DFT results

Calculations on the C_N–B_N center in h-BN with PBE0 yield a binding energy (positive if they attract) (B_N(0) + C_N(0) → B_N–C_N(0)) of 0.67 eV, a binding energy (positive if they attract) (B_N(0) + C_N(-1) → B_N–C_N(-1)) of 0.07 eV and a binding energy (positive if they attract) (B_N(-1) + C_N(-1) → B_N–C_N(-2)) of -1.21 eV. Calculations on Mg on Al's site next to Mg on Al's site in α-Al2O3 (space group R-3c) with PBE0 yield a binding energy (positive if they attract) (Mg_Al(0) + Mg_Al(+1) → Mg_Al–Mg_Al(+1)) of 0.20 eV, a binding energy (positive if they attract) (Mg_Al(0) + Mg_Al(0) → Mg_Al–Mg_Al(0)) of 0.31 eV, a binding energy (positive if they attract) (Mg_Al(-1) + Mg_Al(0) → Mg_Al–Mg_Al(-1)) of 0.14 eV and a binding energy (positive if they attract) (Mg_Al(-1) + Mg_Al(-1) → Mg_Al–Mg_Al(-2)) of -0.48 eV.